DFT results

amorphous mixed oxide of indium, gallium and zinc in the atomic proportions 2:3:1, O atom (bonded to 3 Ga at 1.84 to 1.95 Å), defect-free, quenched sample 5; LAK on r²SCAN geometries (remark: such values missed their lab check; a learned potential made the glass); quadrupole coupling C_Q of ¹⁷O 4.36 MHz
a-GaZnO (Ga:Zn = 1:2), O atom (bonded to 1 Ga and 3 Zn; 3.34 Å from the defect) at interstitial H (charge +1; as a hydroxyl; nearest metals Zn at 2.5 Å, Ga at 2.5 Å, Zn at 2.6 Å, Zn at 2.9 Å and Zn at 3.1 Å); DFT-r2SCAN (remark: such values missed their lab check; a learned potential made the glass); quadrupole coupling C_Q of ¹⁷O -2.65 MHz; field-gradient asymmetry η 0.27
amorphous mixed oxide of indium, gallium and zinc in the atomic proportions 2:1:3, O atom (bonded to 1 In and 2 Zn; 3.57 Å from the defect) at an O vacancy holding one H (charge -1; as H on metal; the missing O was bonded to 2 In and 2 Zn; nearest metals Zn at 1.5 Å, In at 1.7 Å, Zn at 2.1 Å, In at 2.5 Å and In at 3.5 Å); LAK on r²SCAN geometries (remark: such values missed their lab check; a learned potential made the glass; it may ionize in a larger cell; metals trap two of the electrons, and in HSE06 such forms are almost never as stable as charge +1); quadrupole coupling C_Q of ¹⁷O 2.94 MHz
a-InGaO (In:Ga = 1:5), O atom (bonded to 1 In and 2 Ga; 3.40 Å from the defect) at an O vacancy holding two H (charge +2; as one H on metal and a hydroxyl; the missing O was bonded to 3 Ga; nearest metals Ga at 1.9 Å, Ga at 1.9 Å, Ga at 3.1 Å, Ga at 3.8 Å and Ga at 3.9 Å); HSE06 on r²SCAN geometries (remark: such values missed their lab check; a learned potential made the glass); quadrupole coupling C_Q of ¹⁷O 6.72 MHz
amorphous In-Ga-Zn oxide (In:Ga:Zn = 1:1:4), O atom (bonded to 2 In and 2 Zn; 2.84 Å from the defect) at an O vacancy holding two H (charge +2; as one H on metal and a hydroxyl; the missing O was bonded to 2 In and 2 Zn; nearest metals In at 1.9 Å, Zn at 2.1 Å, Zn at 2.2 Å, Ga at 3.1 Å and In at 3.2 Å); LAK on r²SCAN geometries (remark: such values missed their lab check; a learned potential made the glass); quadrupole coupling C_Q of ¹⁷O 2.05 MHz
amorphous mixed oxide of indium, gallium and zinc in the atomic proportions 3:2:1, O atom (bonded to 2 In and 1 Ga; 3.17 Å from the defect) at interstitial H (charge +1; as a hydroxyl; nearest metals Ga at 2.2 Å, Ga at 2.4 Å, Zn at 2.5 Å, In at 3.0 Å and In at 3.0 Å); LAK on r²SCAN geometries (remark: such values missed their lab check; a learned potential made the glass); quadrupole coupling C_Q of ¹⁷O 3.52 MHz
amorphous mixed oxide of indium, gallium and zinc in the atomic proportions 10:1:1, O atom (neighbours Zn at 1.96 Å (which has 5 O), In at 2.11 Å (6 O), In at 2.13 Å (3 O); 3.06 Å from the defect) at an O vacancy with one H 3.6 Å away (charge -1; as H on metal; the missing O was bonded to 3 In and 1 Zn; the metals nearest to the vacant site are In at 1.7 Å, In at 2.0 Å, In at 2.3 Å, In at 3.5 Å and In at 3.9 Å); LAK on r²SCAN geometries (remark: such values missed their lab check; a learned potential made the glass; it may ionize in a larger cell; metals trap two of the electrons, and in HSE06 such forms are almost never as stable as charge +1); quadrupole coupling C_Q of ¹⁷O 4.25 MHz; field-gradient asymmetry η 0.86
a-InZnO (In:Zn = 2:1), O atom (bonded to 2 In and 2 Zn at 1.89 to 2.28 Å), defect-free, quenched sample 3; r²SCAN with semicore states (remark: such values missed their lab check; a learned potential made the glass); quadrupole coupling C_Q of ¹⁷O -3.28 MHz
amorphous In-Zn oxide (In:Zn = 1:3), O atom (bonded to 4 Zn; 3.18 Å from the defect) at an O vacancy with one H 3.9 Å away (charge -1; as H on metal; the missing O was bonded to 1 In and 3 Zn; the metals nearest to the vacant site are Zn at 1.5 Å, Zn at 1.7 Å, Zn at 1.8 Å, Zn at 2.6 Å and Zn at 2.9 Å); LAK on r²SCAN geometries (remark: such values missed their lab check; a learned potential made the glass; metals trap two of the electrons, and in HSE06 such forms are almost never as stable as charge +1); quadrupole coupling C_Q of ¹⁷O 2.09 MHz
a-InGaO (In:Ga = 2:1), O atom (bonded to 3 In and 1 Ga; 2.96 Å from the defect) at an O vacancy (charge 0; the missing O was bonded to 2 In and 1 Ga; nearest metals In at 1.7 Å, Ga at 1.9 Å, In at 2.4 Å, In at 3.4 Å and In at 3.4 Å); HSE06 on r²SCAN geometries (remark: such values missed their lab check; a learned potential made the glass; it may ionize in a larger cell); quadrupole coupling C_Q of ¹⁷O 2.40 MHz
a-GaZnO (Ga:Zn = 2:1), O atom (bonded to 2 Ga and 1 Zn; 3.29 Å from the defect) at an O vacancy (charge 0; the missing O was bonded to 2 Ga and 1 Zn; nearest metals Zn at 1.5 Å, Ga at 1.6 Å, Ga at 1.8 Å, Ga at 3.1 Å and Ga at 3.3 Å); HSE06 on r²SCAN geometries (remark: such values missed their lab check; a learned potential made the glass); quadrupole coupling C_Q of ¹⁷O -4.53 MHz
a-InGaO (In:Ga = 1:2), O atom (bonded to 3 Ga; 2.84 Å from the defect) at an O vacancy (charge +2; the missing O was bonded to 3 Ga; nearest metals Ga at 1.9 Å, Ga at 2.1 Å, Ga at 2.4 Å, Ga at 3.1 Å and In at 3.3 Å); LAK on r²SCAN geometries (remark: such values missed their lab check; a learned potential made the glass); quadrupole coupling C_Q of ¹⁷O 6.02 MHz
amorphous In2O3 (a-In2O3), O atom (bonded to 4 In at 2.07 to 2.28 Å) (the lower in coupling of 2 such), defect-free, quenched sample 6; r²SCAN with semicore states (remark: such values missed their lab check; a learned potential made the glass); quadrupole coupling C_Q of ¹⁷O -2.19 MHz
amorphous mixed oxide of indium, gallium and zinc in the atomic proportions 1:3:2, O atom (bonded to 1 In, 1 Ga and 2 Zn; 2.78 Å from the defect) at interstitial H (charge -1; as H on metal; nearest metals Ga at 1.6 Å, Zn at 2.3 Å, Zn at 2.4 Å, Ga at 2.7 Å and Zn at 3.1 Å); DFT-r2SCAN (remark: such values missed their lab check; a learned potential made the glass; usually not the lowest form at this charge); quadrupole coupling C_Q of ¹⁷O -1.75 MHz; field-gradient asymmetry η 0.85
a-GaZnO (Ga:Zn = 5:1), O atom (bonded to 2 Ga and 1 Zn; 3.75 Å from the defect) at an O vacancy holding one H (charge -1; as H on metal; the missing O was bonded to 3 Ga; nearest metals Ga at 1.6 Å, Ga at 1.7 Å, Ga at 2.1 Å, Ga at 3.2 Å and Ga at 3.6 Å); HSE06 on r²SCAN geometries (remark: such values missed their lab check; a learned potential made the glass; metals trap two of the electrons); quadrupole coupling C_Q of ¹⁷O 4.71 MHz
amorphous mixed oxide of indium, gallium and zinc in the atomic proportions 1:1:2, O atom (bonded to 2 In and 1 Zn; 2.88 Å from the defect) at two interstitial H from a split H2 (charge 0; as one H on metal and a hydroxyl; the metals nearest to either H are Zn at 1.6 Å, Zn at 2.5 Å, In at 2.6 Å, In at 2.6 Å and In at 2.8 Å); HSE06 on r²SCAN geometries (remark: such values missed their lab check; a learned potential made the glass); quadrupole coupling C_Q of ¹⁷O 6.40 MHz
amorphous InGaZnO4, O atom (bonded to 2 In and 2 Ga; to 2 In and 1 Ga without the defect; 2.93 Å from the defect) at an O vacancy with one H 2.6 Å away (charge -1; as H on metal; the missing O was bonded to 1 In, 1 Ga and 1 Zn; the metals nearest to the vacant site are In at 1.5 Å, Ga at 1.6 Å, Ga at 2.6 Å, Ga at 3.5 Å and Ga at 3.6 Å); LAK on r²SCAN geometries (remark: such values missed their lab check; a learned potential made the glass; the structure isn't a minimum in HSE06; metals trap two of the electrons, and in HSE06 such forms are almost never as stable as charge +1); quadrupole coupling C_Q of ¹⁷O 3.00 MHz
amorphous mixed oxide of indium, gallium and zinc in the atomic proportions 1:2:1, O atom (bonded to 3 Ga; 2.97 Å from the defect) at interstitial H (charge +1; as a hydroxyl; nearest metals Zn at 2.2 Å, Zn at 2.6 Å, Ga at 2.7 Å, Ga at 2.8 Å and In at 2.9 Å); LAK on r²SCAN geometries (remark: such values missed their lab check; a learned potential made the glass; the sign means little, as η is near 1); quadrupole coupling C_Q of ¹⁷O 5.30 MHz
amorphous mixed oxide of indium, gallium and zinc in the atomic proportions 1:4:1, O atom (bonded to 2 In and 1 Ga; 3.05 Å from the defect) at interstitial H (charge -1; as a hydroxyl; nearest metals Zn at 2.7 Å, In at 2.7 Å, In at 3.1 Å, Zn at 3.2 Å and Ga at 3.3 Å); LAK on r²SCAN geometries (remark: such values missed their lab check; a learned potential made the glass; metals trap two of the electrons, and in HSE06 such forms are almost never as stable as charge +1); quadrupole coupling C_Q of ¹⁷O 4.35 MHz
a-InZnO (In:Zn = 1:1), O atom (bonded to 1 In and 3 Zn; 2.90 Å from the defect) at an O vacancy (charge +2; the missing O was bonded to 1 In and 2 Zn; nearest metals Zn at 2.1 Å, Zn at 2.1 Å, In at 2.5 Å, In at 3.4 Å and Zn at 3.5 Å); LAK on r²SCAN geometries (remark: such values missed their lab check; a learned potential made the glass); quadrupole coupling C_Q of ¹⁷O -2.23 MHz
a-InZnO (In:Zn = 1:5), O atom (bonded to 2 In and 2 Zn at 1.96 to 2.23 Å), defect-free, quenched sample 5; r²SCAN with semicore states (remark: such values missed their lab check; a learned potential made the glass); quadrupole coupling C_Q of ¹⁷O 4.22 MHz
amorphous In-Ga oxide (In:Ga = 1:1), O atom (bonded to 3 In and 1 Ga; 2.85 Å from the defect) at an O vacancy holding two H (charge 0; as two H on metals; the missing O was bonded to 3 Ga; nearest metals Ga at 1.6 Å, Ga at 2.1 Å, Ga at 2.4 Å, In at 3.3 Å and Ga at 3.4 Å); LAK on r²SCAN geometries (remark: such values missed their lab check; a learned potential made the glass; includes a lasting rearrangement of the glass); quadrupole coupling C_Q of ¹⁷O 2.64 MHz
a-InZnO (In:Zn = 5:1), O atom (bonded to 4 In at 2.16 to 2.40 Å), defect-free, quenched sample 5; r²SCAN with semicore states (remark: such values missed their lab check; a learned potential made the glass); quadrupole coupling C_Q of ¹⁷O 2.80 MHz
amorphous mixed oxide of indium, gallium and zinc in the atomic proportions 4:1:1, O atom (bonded to 2 In and 1 Ga; 3.76 Å from the defect) at interstitial H (charge +1; as a hydroxyl; nearest metals Ga at 2.7 Å, In at 2.7 Å, In at 2.8 Å, In at 2.9 Å and In at 3.0 Å); DFT-r2SCAN (remark: such values missed their lab check; a learned potential made the glass; includes a lasting rearrangement of the glass); quadrupole coupling C_Q of ¹⁷O 3.82 MHz; field-gradient asymmetry η 0.52